DFT results

When ZrO₂ with the monoclinic P21/c structure and dual cation substitution by Sc (3.12%) and Nb (3.12%) (fully relaxed, single Zr₃₀ScNbO₆₄ SQS) is calculated with PBEsol (remark: not checked against measurements), the energy referenced to the polar Pca21 structure is -53.4 meV per formula unit.
We ran r2SCAN on P42/nmc-phase Hf₀.₅Zr₀.₅O₂ whose cation sites are 12.5% Sc and whose O sites are 3.12% vacant, the vacancies compensating the dopant (fully relaxed, single Hf₁₄Zr₁₄Sc₄O₆₂ SQS) (remark: the same calculation in r2SCAN+rVV10 missed its lab check; the tetragonal cell has distorted in this method) and found that its energy referenced to the polar Pca21 structure is 7.1 meV per formula unit.
When vacancy-compensated Yb-doped HfO₂ (monoclinic, P21/c) with 12.5% Yb on cation sites and 3.12% vacancies on O sites (fully relaxed, single Hf₂₈Yb₄O₆₂ SQS) is calculated with LDA (remark: not checked against measurements), the energy referenced to the polar Pca21 structure is -26.6 meV per formula unit.
When antipolar o-Hf₀.₅Zr₀.₅O₂ (Pbca) with 3.12% Ca cation substitution compensated by 1.56% vacancies on the O sublattice (fully relaxed, single Zr₁₆Hf₁₅CaO₆₃ SQS) is calculated with r2SCAN+rVV10 (remark: not checked against measurements), the energy referenced to the polar Pca21 structure is -14.7 meV per formula unit.
We ran r2SCAN on Gd,Nb co-doped antipolar orthorhombic Pbca HfO₂ with 3.12% Gd and 3.12% Nb on the cation sites (fully relaxed, single Hf₃₀GdNbO₆₄ SQS) (remark: not checked against measurements) and found that its energy referenced to the polar Pca21 structure is -15.7 meV per formula unit.
When dual cation-doped m-ZrO₂ (P21/c) with Y on 12.5% and Si on 6.25% of cation sites and charge-compensating vacancies on 3.12% of O sites (fully relaxed, single Zr₂₆Y₄Si₂O₆₂ SQS) is calculated with r2SCAN+rVV10 (remark: not checked against measurements; the monoclinic phase is strongly distorted), the energy referenced to the polar Pca21 structure is -0.3 meV per formula unit.
When tetragonal (P42/nmc) HfO₂ with uncompensated O vacancies on 3.12% of the O sites (relaxed lattice, Hf₃₂O₆₂ simulation cell) is calculated with HSE06 on r2SCAN+rVV10 geometries (remark: the same calculation in r2SCAN+rVV10 missed its lab check), the energy referenced to the polar Pca21 structure is 69.3 meV per formula unit.
We ran HSE06 on r2SCAN+rVV10 geometries on La-doped Pbcn HfO₂ (12.5 cat.% La) with compensating O vacancies on 3.12% of O sites (fully relaxed, single Hf₂₈La₄O₆₂ SQS) (remark: not checked against measurements) and found that its energy referenced to the polar Pca21 structure is 27.7 meV per formula unit.
We ran PBEsol on antipolar o-HfO₂ (Pbca) with 12.5% In cation substitution compensated by 3.12% vacancies on the O sublattice (fully relaxed, single Hf₂₈In₄O₆₂ SQS) (remark: not checked against measurements) and found that its energy referenced to the polar Pca21 structure is -9.6 meV per formula unit.
When the nonpolar orthorhombic Pbcn polymorph of HfO₂ in which Y occupies 3.12% and Sc occupies 3.12% of the metal sites while vacancies on 1.56% of the O sites maintain electroneutrality (fully relaxed, single Hf₃₀YScO₆₃ SQS) is calculated with r2SCAN (remark: not checked against measurements), the energy referenced to the polar Pca21 structure is 42.6 meV per formula unit.
When dual cation-doped m-HfO₂ (P21/c) with Y on 6.25% and Si on 3.12% of cation sites and charge-compensating vacancies on 1.56% of O sites (fully relaxed, single Hf₂₉Y₂SiO₆₃ SQS) is calculated with r2SCAN (remark: not checked against measurements), the energy referenced to the polar Pca21 structure is -49.3 meV per formula unit.
We ran PBEsol on vacancy-compensated Ba-doped ZrO₂ (monoclinic, P21/c) with 6.25% Ba on cation sites and 3.12% vacancies on O sites (fully relaxed, single Zr₃₀Ba₂O₆₂ SQS) (remark: not checked against measurements) and found that its energy referenced to the polar Pca21 structure is -25.5 meV per formula unit.
We ran r2SCAN on antipolar orthorhombic (Pbca) Hf0.5Zr0.5O2 with Sm on 12.5% of the cation sites and compensating vacancies on 3.12% of the O sites (stress-free, one quasi-random Hf14Zr14Sm4O62 cell) (remark: not checked against measurements; the polar phase is strongly distorted) and found that its energy referenced to the polar Pca21 structure is -1.6 meV per formula unit.
When Ti-doped orthorhombic Pbcn Hf₀.₅Zr₀.₅O₂ with 18.8% of cation sites doped (fully relaxed, single Hf₁₃Zr₁₃Ti₆O₆₄ SQS) is calculated with r2SCAN (remark: not checked against measurements), the energy referenced to the polar Pca21 structure is -9.5 meV per formula unit.
We ran LDA on monoclinic P21/c HfO₂ with 6.25% of the cation sites substituted by W and 3.12% left vacant for charge compensation (fully relaxed, single Hf₂₉W₂O₆₄ SQS) (remark: not checked against measurements) and found that its energy referenced to the polar Pca21 structure is -51.2 meV per formula unit.
When antipolar o-ZrO₂ (Pbca) with 6.25% Ca cation substitution compensated by 3.12% vacancies on the O sublattice (fully relaxed, single Zr₃₀Ca₂O₆₂ SQS) is calculated with PBEsol (remark: not checked against measurements; the polar phase is strongly distorted), the energy referenced to the polar Pca21 structure is -11.3 meV per formula unit.